| formula | case | theory | remark | n-type Schottky barrier shift at the top interface with respect to the stoichiometric case [eV] |
|---|---|---|---|---|
| ferroelectric o-phase (Pca21) Hf0.5Zr0.5O2 (001) layer between two grounded W (110) contacts | 8 cation planes thick, ordered alloy, bcc W strained to fit the film, abrupt single-domain model, polarization counted from cubic fluorite, with W in place of all the outermost cations and 1 O added for each outermost cation at its top interface, polarized away from the top interface | RPBE on r²SCAN+rVV10 geometries | not checked against measurements; the film became distorted at an interface | 0.83 |
| ferroelectric Pca2_1 ZrO2(001) film sandwiched between Ti-terminated TiN(111) electrodes under short-circuit conditions | 8 cation planes thick, rock-salt TiN strained to fit the film, abrupt single-domain model, polarization counted from cubic fluorite, with 1/2 O removed and 1/2 N added for each outermost cation at its top interface, polarized toward the top interface | LDA on r²SCAN+rVV10 geometries | not checked against measurements; a band edge is near the Fermi level in r2SCAN+rVV10, so carriers may spill into the film; electrons in the film probably pin an interface's barrier; a band edge is near the Fermi level in r2SCAN+rVV10, so carriers may spill into the film in the reference capacitor; electrons in the film probably pin an interface's barrier in the reference capacitor | -0.06 |
| a shorted capacitor of polar (Pca21) ZrO2 (111) between Ru(0001) electrodes | 6 cation planes thick, hcp Ru strained to fit the film, abrupt single-domain model, polarization counted from cubic fluorite, with 1 O removed for each outermost cation at its top interface, polarized toward the top interface | RPBE on r²SCAN+rVV10 geometries | not checked against measurements | -0.58 |
| ferroelectric Pca2_1 Hf0.5Zr0.5O2(001) film sandwiched between Ti-terminated TiN(111) electrodes under short-circuit conditions | 8 cation planes thick, ordered alloy, rock-salt TiN strained to fit the film, abrupt single-domain model, polarization counted from cubic fluorite, with Ta in place of all the outermost cations and 1/2 O added for each outermost cation at its top interface, polarized away from the top interface | PBEsol on r²SCAN+rVV10 geometries | not checked against measurements; the film became distorted at an interface; the reference film became distorted at an interface | 0.35 |
| a shorted capacitor of polar (Pca21) Hf0.5Zr0.5O2 (001) between RuAl(110) electrodes | 8 cation planes thick, ordered alloy, CsCl-type RuAl strained to fit the film, abrupt single-domain model, polarization counted from cubic fluorite, with 1/2 O removed and 1/2 N added for each outermost cation at its top interface, polarized away from the top interface | PBEsol on r²SCAN+rVV10 geometries | not checked against measurements | 0.02 |
| ferroelectric Pca2_1 Hf0.5Zr0.5O2(001) film sandwiched between O-terminated IrO2(100) electrodes under short-circuit conditions | 8 cation planes thick, ordered alloy, rutile IrO2 strained to fit the film, abrupt single-domain model, polarization counted from cubic fluorite, with 1/2 O removed for each outermost cation at its top interface, polarized toward the top interface | TASK on r²SCAN+rVV10 geometries | not checked against measurements; an electrode reconstructed; the film became distorted at an interface; the reference film became distorted at an interface | -0.05 |
| a shorted capacitor of polar (Pca21) ZrO2 (001) between Mo(110) electrodes | 8 cation planes thick, bcc Mo strained to fit the film, abrupt single-domain model, polarization counted from cubic fluorite, with 1/2 N added for each outermost cation at its top interface, polarized away from the top interface | PBEsol on r²SCAN+rVV10 geometries | not checked against measurements | 0.09 |
| ferroelectric Pca2_1 Hf0.5Zr0.5O2(001) film sandwiched between Ta-terminated TaN(111) electrodes under short-circuit conditions | 8 cation planes thick, ordered alloy, rock-salt TaN strained to fit the film, abrupt single-domain model, polarization counted from cubic fluorite, with 1/2 O removed and 1/2 N added for each outermost cation at its top interface, polarized toward the top interface | TASK on r²SCAN+rVV10 geometries | not checked against measurements; an electrode reconstructed; a band edge is near the Fermi level in r2SCAN+rVV10, so carriers may spill into the film; electrons in the film probably pin an interface's barrier; an electrode reconstructed in the reference capacitor | -2.04 |
| wurtzite Al0.67Sc0.33N(0001) capacitor with short-circuited Mo(110) electrodes | 8 cation planes thick, ordered alloy with zigzag chains of the rarer cation, bcc Mo strained to fit the film, abrupt single-domain model, with 1 N removed and 1 O added for each outermost cation at its top interface, polarized away from the top interface | TASK on r²SCAN+rVV10 geometries | not checked against measurements | -0.11 |
| FE Hf0.5Zr0.5O2(111) (Pca2_1) between (111)-oriented platinum plates with no voltage across them | 6 cation planes thick, ordered alloy, fcc Pt strained to fit the film, abrupt single-domain model, polarization counted from cubic fluorite, with Ta in place of all the outermost cations and 1/2 O added for each outermost cation at its top interface, polarized away from the top interface | PBEsol on r²SCAN+rVV10 geometries | not checked against measurements; an electrode reconstructed; an electrode reconstructed in the reference capacitor | -0.51 |
| ferroelectric Pca2_1 Hf0.5Zr0.5O2(001) film sandwiched between O-terminated RuO2(100) electrodes under short-circuit conditions | 8 cation planes thick, ordered alloy, rutile RuO2 strained to fit the film, abrupt single-domain model, polarization counted from cubic fluorite, with 1/2 O removed and 1/2 F added for each outermost cation at its top interface, polarized away from the top interface | r²SCAN+rVV10 | not checked against measurements; sensitive to spin; sensitive to spin in the reference capacitor; the reference film became distorted at an interface | -0.56 |
| polar tetragonal (P4mm) BaTiO3(001) slab between the (001) faces of two short-circuited platinum electrodes | BaO-terminated film, 17 cation planes, fcc Pt electrodes clamped to the film lattice, abrupt monodomain model, top interface with a full layer of Pb on the outermost cation sites, polarization pointing into the bottom interface | TASK on r²SCAN+rVV10 geometries | not checked against measurements | 0.27 |
| wurtzite Al0.67Sc0.33N(0001) film sandwiched between Ti-terminated TiN(111) electrodes under short-circuit conditions | 8 cation planes thick, ordered alloy with zigzag chains of the rarer cation, rock-salt TiN strained to fit the film, single domain, with Mg in place of all the outermost cations at its top interface, polarized toward the top interface | RPBE on r²SCAN+rVV10 geometries | not checked against measurements; the electrode is strained by up to 5.6%; an interface reacted | -0.56 |
| a shorted capacitor of tetragonal (P4mm) PbTiO3 (001) between RuO2-ended SrRuO3(001) electrodes | 17 cation planes thick, ending in PbO, cubic perovskite SrRuO3 strained to fit the film, abrupt single-domain model, with Ca in place of all the outermost cations at its top interface, polarized toward the top interface | RPBE on r²SCAN+rVV10 geometries | not checked against measurements; sensitive to spin; a band edge is near the Fermi level in r2SCAN+rVV10, so carriers may spill into the film; a band edge is near the Fermi level in r2SCAN+rVV10, so carriers may spill into the film in the reference capacitor | 0.00 |
| a shorted capacitor of wurtzite AlN (0001) between Pt(111) electrodes | 8 cation planes thick, fcc Pt strained to fit the film, abrupt single-domain model, with 2/3 N added for each outermost cation at its top interface, polarized toward the top interface | TASK on r²SCAN+rVV10 geometries | not checked against measurements; an electrode reconstructed; an electrode reconstructed in the reference capacitor | -0.25 |
| FE Hf0.5Zr0.5O2(111) (Pca2_1) between (111)-oriented iridium plates with no voltage across them | 6 cation planes thick, ordered alloy, fcc Ir strained to fit the film, abrupt single-domain model, polarization counted from cubic fluorite, with 1/2 O added for each outermost cation at its top interface, polarized away from the top interface | PBEsol on r²SCAN+rVV10 geometries | not checked against measurements | 0.67 |